Simulation summary

Calculations on the (011̄5) face of rhombohedral HgCd₂Br₄Cl₂ (space group R3̄m) with r2SCAN+rVV10 yield a surface formation energy of 0.27 J/m².